Relaxed structures from a DFT study of Ga on As's site near the interface of Al2O3 on cation-terminated In0.5Ga0.5As(001)

They can include metastable forms and reference structures, such as a clean host or a free molecule. Learned potentials proposed many of the starting structures, and made any amorphous part.

A periodic cell (Al58As48Ga28H2In28O98), relaxed in r2SCAN:
262
Lattice="11.849 0 0 0 11.7451 0 0.4268 0.5867 31.418" pbc="T T T"
In 0.438 0.173 0.127
In 6.457 5.965 0.088
O 8.246 10.707 0.174
In 11.525 6.861 0.28
Ga 8.655 3.704 0.626
As 8.678 1.338 0.658
Ga 2.825 3.562 0.743
Ga 9.165 9.343 0.934
Ga 3.111 9.406 1.017
As 4.627 4.839 1.708
As 10.403 5.004 1.746
As 4.748 10.995 1.682
As 1.745 7.573 1.829
As 7.641 7.619 1.84
As 1.764 1.704 1.868
As 10.834 10.668 2.04
In 6.479 3.094 2.753
Ga 9.246 0.351 3.141
In 0.13 3.328 3.141
In 6.015 9.262 3.148
Ga 3.31 0.354 3.317
Ga 3.199 6.179 3.268
Ga 9.014 6.245 3.376
In 0.352 9.061 3.491
As 4.697 1.957 4.567
As 7.755 10.65 4.582
As 10.393 1.91 4.671
As 1.788 4.715 4.665
As 7.628 4.673 4.658
As 4.496 7.747 4.686
As 10.428 7.681 4.804
As 1.901 10.669 4.807
In 0.174 0.392 6.118
In 6.144 0.373 6.067
Ga 3.231 3.275 6.089
In 6.095 6.218 6.103
Ga 9.017 3.321 6.168
In 0.206 6.174 6.195
Ga 3.183 9.165 6.242
Ga 9.056 9.212 6.155
As 1.818 1.833 7.582
As 7.702 1.802 7.634
As 10.429 4.718 7.649
As 4.505 4.764 7.609
As 7.688 7.698 7.597
As 4.576 10.651 7.631
As 10.43 10.66 7.613
As 1.782 7.683 7.654
Ga 3.145 0.338 9.059
Ga 9.062 0.342 9.098
In 0.191 3.241 9.096
In 6.088 3.277 9.077
Ga 3.135 6.195 9.087
Ga 9.056 6.221 9.061
In 0.139 9.146 9.081
In 6.1 9.134 9.109
As 7.691 4.759 10.547
As 1.743 10.62 10.532
As 4.483 1.809 10.553
As 10.43 1.781 10.585
As 1.749 4.758 10.562
As 4.498 7.635 10.57
As 10.412 7.651 10.568
As 7.703 10.598 10.57
In 6.107 0.349 12.008
Ga 3.098 3.275 11.993
Ga 9.051 3.283 12.002
Ga 3.063 9.09 11.956
Ga 9.024 9.09 12.025
In 12 0.29 12.07
In 6.103 6.187 12.071
In 11.997 6.186 12.072
As 4.451 10.55 13.348
As 1.712 1.862 13.484
As 7.681 1.855 13.484
As 4.469 4.697 13.496
As 10.41 4.69 13.548
As 1.718 7.687 13.547
As 10.37 10.525 13.503
As 7.706 7.63 13.579
Ga 3.117 0.3 14.739
Ga 9.023 0.32 14.882
Ga 3.089 6.151 14.932
In 6.017 9.16 14.89
In 6.01 3.217 15.01
In 11.963 3.241 15.099
Ga 9.058 6.101 15.066
In 11.839 9.008 15.064
As 1.649 10.718 16.195
As 4.52 1.501 16.339
As 7.487 10.787 16.304
As 4.525 7.588 16.389
As 10.386 1.61 16.497
As 7.686 4.559 16.534
As 1.797 4.731 16.492
As 10.408 7.461 16.694
Ga 2.913 9.067 17.415
Ga 8.759 9.117 17.495
Ga 3.068 2.918 17.633
In 6.427 6.435 17.798
In 0.435 0.481 17.987
Ga 8.892 2.832 18.015
O 1.539 8.012 18.156
In 6.091 0.4 18.27
In 0.516 6.185 18.314
O 7.389 8.156 18.395
O 1.618 2.12 18.592
O 7.852 1.51 18.938
O 4.335 3.332 18.958
H 9.655 3.689 19.061
O 2.811 10.041 19.099
O 8.738 10.166 19.127
O 3.341 6.008 19.523
O 4.353 0.702 19.619
Al 1.361 9 19.586
O 5.724 10.238 19.686
O 0.703 4.596 19.778
Al 4.569 4.843 19.798
O 6.062 5.828 19.802
Al 7.218 9.287 19.761
O 11.501 9.317 19.836
O 11.668 11.742 19.927
Al 1.144 2.935 20.082
Al 10.191 10.615 20.115
Al 4.048 10.789 20.152
O 11.795 6.936 20.476
Al 4.378 2.254 20.574
Al 8.033 1.472 20.75
O 6.286 2.212 20.926
O 11.48 2.472 20.891
O 2.273 8.326 20.95
Al 3.08 6.804 21.006
O 9.594 0.471 21.115
O 2.599 2.908 21.09
O 7.192 8.199 21.205
Al 0.447 5.488 21.259
Al 11.009 8.313 21.332
O 4.744 4.027 21.391
Al 6.201 6.7 21.372
O 9.598 9.517 21.41
O 8.581 3.081 21.535
Al 11.448 0.779 21.59
O 3.188 10.633 21.816
Al 6.735 3.689 21.932
O 7.364 11.937 21.929
Al 10.304 3.256 22.002
O 2.117 5.644 22.012
O 4.544 6.887 21.99
O 4.307 1.228 22.189
O 10.947 4.894 22.254
O 1.232 0.917 22.411
Al 3.072 4.05 22.437
O 6.928 5.432 22.39
O 9.893 7.365 22.475
Al 8.499 8.534 22.493
O 0.336 9.02 22.516
Al 2.156 9.247 22.475
Al 5.997 1.112 22.592
Al 8.994 11.481 22.813
Al 2.875 12.133 22.81
O 10.878 11.424 23.024
O 10.987 2.379 23.379
O 6.536 2.709 23.393
Al 10.23 5.996 23.504
O 1.598 3.716 23.589
O 2.895 8.082 23.619
O 4.146 4.691 23.745
O 8.544 9.946 23.668
Al 0.99 2.047 23.817
Al 3.813 6.523 23.789
O 7.636 7.652 23.843
Al 11.779 10.171 23.817
O 8.855 1.132 23.987
Al 7.208 5.974 24.098
O 1.75 10.278 24.094
O 6.16 0.466 24.341
O 8.922 5.141 24.313
O 2.776 1.252 24.381
O 11.698 6.325 24.466
Al 7.35 1.753 24.612
Al 1.142 5.081 24.677
O 5.314 6.798 24.68
Al 10.286 1.688 25
Al 2.353 8.909 25.089
Al 8.163 8.902 25.093
O 2.567 5.973 25.187
O 10.945 9.486 25.209
O 12.082 1.472 25.306
Al 5.028 4.513 25.273
O 6.77 4.746 25.315
O 6.325 9.507 25.325
O 9.431 7.508 25.636
Al 11.338 7.702 25.743
Al 8.513 4.123 25.805
Al 5.369 8.137 25.841
Al 6.062 11.185 25.757
Al 3.676 1.359 25.895
O 10.226 3.35 25.977
O 7.85 2.478 26.093
O 4.567 2.941 26.066
O 1.183 8.284 26.231
O 3.688 8.673 26.206
O 1.067 4.254 26.263
O 9.719 12.226 26.339
O 4.549 11.681 26.487
O 8.525 9.675 26.688
Al 10.22 10.463 26.656
O 4.453 5.32 26.847
Al 0.72 0.951 26.871
Al 2.587 5.17 26.902
O 12.093 11.061 26.97
O 11.088 6.433 27.1
Al 9.327 6.589 27.134
O 6.489 7.481 27.088
O 6.922 11.959 27.127
O 2.395 1.351 27.175
Al 11.536 3.586 27.175
O 8.604 4.997 27.392
Al 8.336 1.256 27.46
Al 2.574 8.047 27.591
Al 4.716 3.587 27.832
O 1.873 6.435 27.944
O 11.562 1.964 27.962
Al 7.566 8.837 28.049
Al 5.48 6.361 28.133
O 10.756 9.384 28.145
O 2.97 3.934 28.253
Al 5.491 11.675 28.323
O 4.103 7.537 28.443
O 5.925 9.764 28.379
Al 12.088 6.156 28.499
O 8.803 7.466 28.498
Al 0.392 10.217 28.481
O 4.821 1.969 28.563
O 6.012 4.675 28.594
O 1.927 9.353 28.734
Al 3.154 1.408 28.803
O 7.917 2.618 28.769
O 12.054 4.394 28.757
Al 7.755 4.352 28.859
O 9.231 12.128 28.856
O 3.767 11.522 29.076
Al 10.797 1.032 29.317
Al 5.116 8.599 29.434
Al 9.941 8.476 29.467
O 8.37 9.525 29.519
Al 1.742 3.775 29.552
O 12.035 11.535 29.624
O 11.393 7.148 29.704
O 6.203 7.242 29.693
O 6.564 11.904 29.784
O 1.97 2.053 29.924
Al 2.91 10.28 29.901
Al 8.16 11.177 29.956
O 8.123 4.999 30.523
In 6.731 2.03 30.635
O 4.129 9.267 30.676
O 10.693 1.747 30.927
O 2.14 4.777 30.902
H 5.404 3.052 31.142
O 10.534 8.929 31.108
O 2.2 10.847 31.374

A periodic cell (Al116As95Ga57H4In56O196, charge +2), relaxed in HSE06:
524
Lattice="11.849 11.7451 0 -11.849 11.7451 0 0.4268 0.5867 31.418" pbc="T T T"
In -5.26 5.715 0.016
Ga -2.747 3.155 0.063
O -3.49 10.978 0.053
In -11.377 11.849 0.116
In -5.438 17.591 0.068
O 7.902 10.622 0.156
H -6.208 14.039 0.236
In -0.474 6.709 0.265
In -0.523 18.384 0.327
In 6.15 11.87 0.439
Ga 3.108 15.012 0.443
Ga -2.649 12.661 0.496
Ga 2.371 3.597 0.682
Ga 2.961 9.234 0.924
Ga -8.844 9.285 0.929
Ga 8.963 9.289 0.887
Ga -2.78 9.387 0.898
Ga -3.686 14.986 0.873
As 4.317 4.86 1.527
As -1.594 4.772 1.638
As 4.57 16.603 1.638
As -4.298 7.603 1.725
As -7.221 10.885 1.688
As 7.692 13.575 1.66
As -1.721 16.465 1.711
As 1.522 7.54 1.829
As 1.565 19.258 1.786
As 7.546 7.493 1.856
As 10.575 10.767 1.918
As -10.192 13.392 1.909
As 1.744 13.482 1.87
As 4.485 10.691 2.04
As -1.25 10.879 2.051
In -5.675 15.071 2.82
In -5.976 9.131 3.125
In 0.026 15.018 3.077
In 6.038 15.049 3.141
In -0.004 3.257 3.18
Ga 3.025 6.142 3.242
Ga -2.953 6.164 3.235
Ga 9.042 12.123 3.237
Ga 3.084 17.897 3.215
In 6.019 9.018 3.342
Ga -8.617 12.016 3.333
In 0.167 20.879 3.34
In 0.172 9.103 3.445
Ga 3.044 12.14 3.431
Ga -2.882 17.876 3.377
Ga -2.555 11.742 3.85
As -7.24 13.649 4.559
As 1.685 16.396 4.626
As -1.536 1.849 4.748
As -4.256 4.698 4.723
As 1.675 4.652 4.662
As -1.542 7.615 4.722
As 4.345 7.621 4.746
As -7.473 7.673 4.697
As 7.663 10.578 4.666
As 4.51 13.595 4.736
As -4.315 16.407 4.725
As -1.492 19.412 4.737
As -4.326 10.432 4.792
As -10.084 10.612 4.769
As -1.497 13.668 4.804
As 1.735 10.604 4.854
Ga 3.143 3.231 6.102
In -5.861 6.195 6.145
In 0.134 17.91 6.136
In 0.111 0.34 6.155
Ga -2.888 3.274 6.23
In 0.111 6.151 6.16
In 6.004 6.17 6.188
Ga -8.788 9.124 6.228
Ga 9 9.137 6.191
In 6.064 12.036 6.16
In -5.834 12.113 6.157
In 0.096 12.099 6.249
Ga 3.065 15.008 6.168
Ga -2.89 9.035 6.262
Ga 3.065 9.1 6.28
Ga -2.942 15.042 6.269
As 1.746 1.789 7.596
As 4.415 4.705 7.641
As 7.607 7.666 7.63
As -7.401 10.611 7.64
As -1.515 10.573 7.647
As 10.364 10.613 7.63
As -1.485 16.485 7.646
As 4.414 16.473 7.634
As 1.689 19.381 7.649
As -1.484 4.713 7.661
As -4.27 7.598 7.69
As 1.671 7.619 7.672
As 4.463 10.592 7.662
As -4.239 13.5 7.691
As 7.618 13.51 7.665
As 1.718 13.55 7.671
In 0.13 3.223 9.096
Ga -2.86 6.156 9.136
Ga 3.057 6.152 9.118
In -5.843 9.127 9.127
In 0.069 9.1 9.122
In 6.027 9.107 9.137
Ga -2.865 12.028 9.145
Ga 3.071 12.047 9.122
Ga 9.003 12.048 9.125
Ga -8.789 12.052 9.103
In -5.842 14.994 9.127
In 0.083 14.996 9.127
In 6.007 14.993 9.102
Ga -2.859 17.95 9.098
Ga 3.057 17.922 9.112
In 0.076 20.857 9.095
As -4.233 4.7 10.581
As 1.679 4.717 10.58
As -1.498 7.617 10.6
As 4.436 7.603 10.578
As -10.181 10.582 10.552
As -4.229 10.555 10.598
As 1.671 10.576 10.56
As 7.636 10.569 10.583
As -7.432 13.518 10.579
As -1.488 13.499 10.593
As 4.426 13.525 10.579
As 10.381 13.505 10.581
As -4.22 16.474 10.56
As 1.676 16.48 10.575
As -1.493 19.382 10.584
As 4.432 19.362 10.581
Ga -2.843 3.245 12.028
Ga 3.043 3.25 12.021
Ga 3.017 9.063 11.983
Ga 8.973 9.073 12.049
In -5.799 12.075 12.032
In 6.062 12.074 12.025
Ga -2.855 15.006 12.023
Ga 3.038 15.003 12.012
Ga 3.008 20.817 11.984
In -5.8 6.175 12.078
In 0.104 6.165 12.091
In 6.057 6.172 12.08
Ga -2.883 9.06 12.058
In 0.097 12.025 12.08
In 11.946 12.022 12.078
In 0.097 17.926 12.084
As -7.444 10.536 13.363
As 4.414 10.534 13.356
As 1.663 1.831 13.494
As -1.475 4.668 13.548
As 4.432 4.682 13.494
As -1.522 10.515 13.504
As 10.328 10.519 13.509
As -4.217 13.576 13.491
As 1.663 13.582 13.49
As 7.639 13.567 13.497
As -1.48 16.424 13.543
As 4.424 16.431 13.492
As -4.194 7.599 13.591
As 1.679 7.659 13.556
As -4.187 19.352 13.584
As 1.67 19.412 13.557
Ga -8.768 12.032 14.768
Ga 3.087 12.035 14.757
Ga 3.069 6.137 14.947
In -5.866 9.155 14.888
In 5.991 9.155 14.887
Ga -2.858 12.058 14.894
Ga 8.994 12.054 14.909
Ga 3.055 17.885 14.944
In -5.865 14.963 15.002
In 5.98 14.962 14.993
In 0.091 3.239 15.092
Ga -2.819 6.078 15.074
In -0.032 9.012 15.05
In 0.086 14.992 15.086
Ga -2.819 17.832 15.077
In -0.037 20.76 15.06
As -10.245 10.714 16.217
As 1.612 10.711 16.203
As -4.396 10.777 16.301
As 7.456 10.768 16.314
As -7.323 13.241 16.331
As 4.524 13.241 16.327
As 4.518 7.581 16.383
As 4.502 19.329 16.378
As 1.775 4.712 16.488
As -1.475 13.368 16.479
As 10.38 13.365 16.49
As -4.198 16.302 16.53
As 7.651 16.293 16.522
As 1.763 16.464 16.492
As -1.446 7.455 16.67
As -1.45 19.205 16.682
Ga 2.907 9.061 17.405
Ga 2.898 20.808 17.415
Ga -3.093 9.11 17.474
Ga 8.755 9.11 17.505
Ga -8.765 14.664 17.632
Ga 3.073 14.663 17.623
In -5.436 6.446 17.775
In -5.428 18.194 17.805
In -11.428 12.253 17.997
In 0.424 12.257 17.971
Ga -2.974 14.584 18.001
Ga 8.878 14.582 18.005
O 1.545 8 18.15
O 1.535 19.754 18.168
In 0.5 6.194 18.286
In -5.752 12.145 18.266
In 6.103 12.143 18.267
In 0.495 17.944 18.304
O -4.471 8.16 18.364
O 7.388 8.156 18.408
O 1.638 2.121 18.582
O 1.623 13.873 18.581
O 7.866 13.241 18.919
O -3.997 13.252 18.922
O 4.342 15.085 18.939
H -2.213 3.725 19.034
O -7.497 15.084 18.953
H -2.207 15.456 19.037
O -9.017 10.03 19.095
O 2.834 10.024 19.084
O -3.089 10.149 19.105
O 8.763 10.154 19.13
O 3.401 6.023 19.518
O 3.372 17.766 19.516
Al 1.384 8.981 19.582
O 4.369 12.447 19.584
O -7.474 12.451 19.603
Al 1.375 20.743 19.596
O 0.746 4.616 19.748
Al -4.621 9.291 19.729
O 5.749 10.25 19.683
O -6.104 10.254 19.666
Al 4.605 4.842 19.797
O -0.317 9.329 19.825
Al 7.235 9.293 19.77
O 0.725 16.364 19.766
Al 4.587 16.591 19.781
O -5.748 17.566 19.803
O 6.074 17.582 19.769
O -0.187 11.754 19.89
O 11.676 11.752 19.921
O -0.323 21.078 19.855
Al 1.18 2.954 20.063
Al -1.639 10.617 20.092
Al 10.214 10.623 20.121
Al -7.782 10.793 20.139
Al 4.067 10.79 20.131
Al 1.172 14.704 20.068
O -0.022 6.95 20.452
Al 4.405 14 20.549
O -0.039 18.7 20.469
Al -7.447 14.005 20.562
Al -3.794 13.229 20.732
Al 8.057 13.215 20.732
O -0.341 2.482 20.831
O 2.312 8.32 20.938
O -5.538 13.968 20.909
O 6.311 13.953 20.885
O -0.348 14.231 20.851
Al 3.128 6.807 21
Al 3.114 18.568 20.992
O 2.295 20.081 20.954
O 2.629 2.927 21.08
O -2.239 12.226 21.091
O 9.617 12.224 21.107
O 2.628 14.676 21.074
Al 0.495 5.504 21.226
O -4.629 8.205 21.166
O 7.217 8.205 21.213
Al 0.479 17.258 21.245
Al -5.622 6.709 21.334
Al -0.81 8.327 21.31
Al -0.814 20.075 21.341
Al 6.234 6.701 21.369
O -2.222 9.531 21.393
O -7.069 15.776 21.386
O 4.782 15.773 21.365
O -2.232 21.274 21.417
O -3.243 14.844 21.499
O 8.609 14.832 21.489
Al -0.388 12.54 21.554
Al 11.468 12.554 21.592
O -8.63 10.638 21.803
O 3.211 10.634 21.788
Al -1.515 3.265 21.936
O 7.392 11.936 21.91
O -4.457 11.957 21.917
Al -5.086 15.448 21.905
Al 6.753 15.433 21.881
O 2.154 5.651 21.994
O 4.583 6.894 21.993
Al -1.52 15.024 21.954
O 2.147 17.415 21.995
O 4.581 18.663 21.972
O 4.344 12.959 22.144
O -0.853 4.895 22.209
O -7.506 12.976 22.164
O -0.87 16.657 22.235
O 6.967 17.178 22.328
Al 3.105 4.066 22.426
O -1.929 7.377 22.441
O -10.572 12.67 22.381
O 1.26 12.675 22.361
Al 3.109 15.827 22.41
O -4.875 17.185 22.385
Al -3.327 8.544 22.455
O 0.373 9.03 22.487
Al 2.191 9.247 22.454
O -1.927 19.124 22.482
Al -3.324 20.286 22.498
O 0.363 20.771 22.529
Al 2.181 21.009 22.474
Al -5.819 12.881 22.567
Al 6.027 12.854 22.567
Al -2.827 11.488 22.781
Al 9.026 11.478 22.789
Al -8.935 12.139 22.787
Al 2.902 12.14 22.767
O -0.941 11.437 22.989
O 10.91 11.428 23.012
O -0.814 2.346 23.282
O -0.835 14.146 23.324
O 6.563 14.454 23.336
Al -1.555 6.004 23.446
O -5.274 14.472 23.365
Al -1.561 17.755 23.497
O 1.636 3.73 23.59
O 2.917 8.077 23.605
O -3.29 9.954 23.635
O 1.638 15.491 23.565
O 2.931 19.854 23.616
O 4.18 4.707 23.727
O 8.586 9.953 23.667
Al 1.024 13.825 23.741
O 4.177 16.489 23.698
Al 1.037 2.058 23.771
Al 3.839 6.528 23.788
O -4.22 7.665 23.788
Al -0.026 10.19 23.771
Al 3.849 18.307 23.76
Al -0.035 21.935 23.818
O 8.888 12.886 23.948
O -4.184 19.411 23.86
Al -4.53 5.964 24.012
O -2.954 12.887 23.959
O 1.79 10.283 24.061
Al -4.564 17.721 24.084
O 1.784 22.04 24.087
O -2.869 5.154 24.229
O -5.65 12.241 24.328
O 6.207 12.225 24.336
O 2.828 13.013 24.325
O -2.867 16.906 24.316
O -0.107 6.342 24.429
O -9.011 13.004 24.355
O -0.096 18.088 24.459
Al -4.453 13.525 24.571
Al 7.386 13.525 24.556
Al 1.187 5.099 24.677
O 5.337 6.784 24.697
Al 1.212 16.856 24.662
O 5.297 18.546 24.728
Al 10.334 13.431 24.913
Al -1.516 13.454 24.944
Al -3.675 8.905 25.048
Al 2.394 8.925 25.064
Al 8.226 8.925 25.098
Al 2.393 20.677 25.086
O 0.27 1.459 25.238
O 2.617 5.947 25.214
O -0.864 9.492 25.154
O 0.273 13.233 25.214
Al 5.07 16.387 25.231
O 6.823 16.534 25.235
O 2.634 17.738 25.194
O -0.837 21.272 25.243
O -5.503 9.513 25.328
Al -6.777 16.333 25.252
O -5.021 16.518 25.316
O 6.39 9.537 25.351
O -2.41 7.544 25.571
O -2.364 19.28 25.63
Al -3.3 4.147 25.729
Al -0.476 7.728 25.678
Al -5.726 11.204 25.726
Al -0.455 19.473 25.737
O -1.607 3.357 25.83
Al 5.422 8.157 25.819
Al 6.145 11.223 25.783
Al 3.77 13.164 25.814
Al -3.278 15.885 25.801
Al -6.466 8.148 25.871
Al -8.113 13.144 25.865
O 7.853 14.259 26.031
O -7.178 14.712 26.038
O 4.612 14.77 25.983
O -1.571 15.104 25.957
O -3.941 14.233 26.059
O 1.227 8.295 26.203
O 3.735 8.677 26.169
O 1.132 16.039 26.243
O 1.232 20.044 26.224
O 3.717 20.483 26.221
O 1.032 4.295 26.262
O -2.082 12.236 26.294
O 9.784 12.252 26.293
O -7.224 11.725 26.499
O 4.635 11.756 26.475
O -3.288 9.701 26.639
Al -1.588 10.476 26.576
O 8.599 9.7 26.693
Al 10.295 10.499 26.693
Al 0.819 12.697 26.741
Al 0.767 1.023 26.825
O 0.309 11.071 26.838
O 4.493 5.353 26.865
Al 2.647 16.96 26.905
O 4.53 17.095 26.876
Al 2.582 5.082 26.962
Al -0.397 3.66 27.092
O -0.738 6.564 27.065
Al -2.504 6.674 27.092
O -5.311 7.515 27.107
O 6.531 7.52 27.089
O -4.869 11.945 27.125
O 2.468 13.125 27.07
O -9.406 13.154 27.117
Al -0.234 15.348 27.125
O -0.715 18.22 27.094
Al -2.472 18.356 27.122
O 0.252 22.906 27.067
O 7.012 12.011 27.165
O -3.185 5.077 27.275
Al -3.451 13.013 27.381
Al 8.481 13.044 27.365
O -3.169 16.747 27.405
Al 2.635 8.01 27.536
Al 2.592 19.859 27.604
O -0.158 13.713 27.845
Al 4.805 15.349 27.755
Al -7.072 15.458 27.756
O -0.221 2.07 27.889
O 1.914 6.414 27.953
Al -4.24 8.897 28.008
Al 7.606 8.868 28.025
O 1.914 18.221 27.958
Al 5.531 6.41 28.129
O -1.062 9.462 28.099
Al 5.575 18.072 28.125
O 3.036 3.778 28.166
O 3.045 15.688 28.219
O -1.026 21.186 28.225
Al 0.492 10.196 28.319
Al -6.381 11.588 28.261
Al 5.534 11.867 28.32
O 4.153 7.567 28.426
O -5.919 9.745 28.389
O 5.997 9.817 28.409
O 4.882 13.717 28.423
O 4.147 19.279 28.415
Al 0.252 6.221 28.452
O -3.014 7.547 28.483
O 8.7 14.428 28.519
O 6.191 16.338 28.5
Al 0.277 17.922 28.488
O -3.018 19.217 28.488
O 2.011 9.356 28.638
O -5.764 16.483 28.588
Al 0.373 22.139 28.616
O -0.067 4.5 28.68
Al 3.211 13.218 28.684
Al -8.768 13.623 28.74
O -6.953 13.943 28.683
O -3.959 14.374 28.728
Al 7.95 15.97 28.726
O 0.258 16.154 28.716
O 1.959 21.263 28.707
O 9.296 12.091 28.846
O -2.515 12.248 28.818
Al -4.035 16.118 28.867
O 3.803 11.599 29.068
O -8.063 11.807 29.066
Al -0.85 12.747 29.163
Al 10.67 13.109 29.244
Al -6.702 8.539 29.44
Al -1.864 8.562 29.431
Al 5.16 8.64 29.412
O 8.412 9.539 29.493
O -3.435 9.639 29.484
O 0.363 11.499 29.478
Al 1.802 15.56 29.509
Al -1.886 20.223 29.463
O -5.652 7.142 29.735
O -0.413 7.256 29.658
O 6.215 7.259 29.72
O -5.279 11.914 29.71
O -0.451 18.876 29.712
O -0.021 23.502 29.727
Al 2.92 10.334 29.809
Al -8.828 10.454 29.796
Al 8.145 11.202 29.821
Al -3.644 11.305 29.833
O 6.574 12.031 29.829
O 2.035 13.822 29.821
O 1.817 2.136 29.968
Al 0.687 3.52 29.99
In -5.49 13.875 30.165
O -3.533 4.78 30.425
O -0.916 2.675 30.542
O 4.121 9.304 30.634
O -7.686 9.355 30.596
O -3.833 16.547 30.63
O -0.788 13.481 30.752
O 2.191 16.429 30.932
O 1.44 4.714 31.04
O -1.386 8.931 31.141
H 4.575 14.678 31.085
O -1.447 20.557 31.18
O -9.666 10.831 31.275
O 2.184 10.834 31.314
In 1.105 12.635 31.38
